Calculated properties

compound & symmetry & system & method & result \\
\hline
Zr6MoAg & C2/m & - & r2SCAN meta-GGA & unit-cell edge length a 6.668 Å; b-axis lattice constant 6.667 Å; unit-cell edge length c 8.313 Å; density ρ 7.368 g cm⁻³; mean nearest-neighbor separation 2.958 Å; β (conventional cell) 113.6 deg \\
Be2Cd2Zn3S7 & Cm & point defect Cu_Cd (site 2 of 2), substitution level 1/6 & r2SCAN meta-GGA & unit-cell edge length a 12.53 Å; b-axis lattice constant 3.720 Å; unit-cell edge length c 11.52 Å; mean dopant–neighbour distance over the 4 closest atoms 2.314 Å; volume change per atom -1.600 % \\
La2Rh3ZnSi4 & P-4m2 & point defect Co_Rh (5-fold site), substitution level 1/12 & r2SCAN meta-GGA & unit-cell edge length a 4.216 Å; unit-cell edge length c 9.948 Å; mean dopant–neighbour distance over the 5 closest atoms 2.284 Å; volume change per atom -0.851 % \\
Ga7AlSe5S3 & P3m1 & Ge substituting for Ga (site 4 of 7), 1 in 21 & r2SCAN+D3(BJ) & unit-cell edge length a 3.700 Å; unit-cell edge length c 31.76 Å; mean dopant–neighbour distance over the 4 closest atoms 2.469 Å; volume change per atom 0.397 % \\
Ta3C2 & R-3m & point defect Zr_Ta (6-fold site), substitution level 1/21 & r2SCAN meta-GGA & unit-cell edge length a 3.143 Å; unit-cell edge length c 22.47 Å; mean dopant–neighbour distance over the 6 closest atoms 2.288 Å; volume change per atom 0.816 % \\
Pb4S3Se & P-1 & - & DFT (PBEsol) & unit-cell edge length a 4.211 Å; b-axis lattice constant 9.424 Å; unit-cell edge length c 11.14 Å \\
Ti3InO & Cmcm & - & r2SCAN meta-GGA & unit-cell edge length a 3.061 Å; b-axis lattice constant 11.08 Å; unit-cell edge length c 8.773 Å \\
LuBiO3 & R3c & point defect Sb_Bi, Sb doping level: 25% & HSE06 hybrid DFT & unit-cell edge length a 6.072 Å; unit-cell edge length c 15.56 Å; mean dopant–neighbour distance over the 6 closest atoms 2.534 Å; volume change per atom 5.468 % \\
ScNi5Al4 & P4/mmm & Mn substituting for Ni (14-fold site), 1 in 20 & r2SCAN meta-GGA & unit-cell edge length a 2.887 Å; unit-cell edge length c 14.96 Å; mean dopant–neighbour distance over the 14 closest atoms 2.649 Å; volume change per atom 0.046 % \\
Y8GaGe3Te4 & R-3m & As substituting for Ge, 1 in 6 & r2SCAN meta-GGA & unit-cell edge length a 8.471 Å; unit-cell edge length c 21.41 Å; mean dopant–neighbour distance over the 6 closest atoms 2.921 Å; volume change per atom -0.190 % \\
Y3GeC & Pm-3m & - & r2SCAN meta-GGA & unit-cell edge length a 4.809 Å; density ρ 5.246 g cm⁻³; mean nearest-neighbor separation 2.604 Å; average distance from Ge to its 12 nearest neighbors 3.401 Å \\
Mg2Si2PAs3 & C2 & S substituting for P, 1 in 4 & r2SCAN meta-GGA & unit-cell edge length a 12.20 Å; b-axis lattice constant 5.824 Å; unit-cell edge length c 5.871 Å; mean dopant–neighbour distance over the 4 closest atoms 2.469 Å; volume change per atom 0.197 % \\
Y2ZnIn & - & (110)-oriented film, with a thickness of about 10 Å & DFT (PBEsol) & unit-cell edge length a 5.072 Å; b-axis lattice constant 7.343 Å; mean nearest-neighbor separation 3.074 Å; thickness excluding van der Waals radii 7.699 Å \\
VWRhPt & Pmmm & - & r2SCAN meta-GGA & unit-cell edge length a 3.796 Å; b-axis lattice constant 3.848 Å; unit-cell edge length c 3.914 Å \\
NaCaLuH6 & P-6 & - & HSE06 hybrid DFT & unit-cell edge length a 5.767 Å; unit-cell edge length c 3.401 Å \\
Zn4S3Se & P63mc & point defect As_Se, substitution level 1/6 & r2SCAN meta-GGA & unit-cell edge length a 3.847 Å; unit-cell edge length c 25.36 Å; mean dopant–neighbour distance over the 4 closest atoms 2.386 Å; volume change per atom -0.108 % \\
WMoGe2Si2 & Amm2 & point defect Mn_W, substitution level 1/6 & r2SCAN meta-GGA & unit-cell edge length a 4.606 Å; b-axis lattice constant 4.612 Å; unit-cell edge length c 7.976 Å; mean dopant–neighbour distance over the 10 closest atoms 2.622 Å; volume change per atom -0.606 % \\
TaReS4 & P-1 & point defect Cl_S (site 3 of 4), substitution level 1/24 & r2SCAN+D3(BJ) & unit-cell edge length a 6.450 Å; b-axis lattice constant 6.575 Å; unit-cell edge length c 6.591 Å; mean dopant–neighbour distance over the 3 closest atoms 2.571 Å; volume change per atom 0.507 % \\
Fe2IrAl3 & P4/mmm & - & DFT (PBEsol) & unit-cell edge length a 2.902 Å; unit-cell edge length c 8.641 Å; density ρ 8.785 g cm⁻³; mean nearest-neighbor separation 2.490 Å; separation of the closest pair of atoms 2.468 Å \\
BaBS3 & P1 & - & r2SCAN meta-GGA & unit-cell edge length a 4.429 Å; b-axis lattice constant 6.693 Å; unit-cell edge length c 9.446 Å \\
Ga5AlAs5Sb & Pm & point defect Zn_Al, substitution level 1/4 & r2SCAN meta-GGA & unit-cell edge length a 7.049 Å; b-axis lattice constant 4.047 Å; unit-cell edge length c 9.963 Å; mean dopant–neighbour distance over the 4 closest atoms 2.465 Å; volume change per atom -0.221 % \\
YAgIn5 & P4/mmm & point defect Zn_In (12-fold site), substitution level 1/20 & r2SCAN meta-GGA & unit-cell edge length a 4.805 Å; unit-cell edge length c 7.346 Å; mean dopant–neighbour distance over the 12 closest atoms 3.209 Å; volume change per atom -1.479 % \\
MgY2Ni9 & C2/m & La substituting for Y, 1 in 6 & DFT (PBEsol) & unit-cell edge length a 8.403 Å; b-axis lattice constant 4.852 Å; unit-cell edge length c 8.468 Å; mean dopant–neighbour distance over the 16 closest atoms 2.987 Å; volume change per atom 0.684 % \\
PdIn & Pm-3m & point defect Pt_In, substitution level 1/16 & r2SCAN meta-GGA & unit-cell edge length a 3.257 Å; mean dopant–neighbour distance over the 8 closest atoms 2.886 Å; volume change per atom -0.841 % \\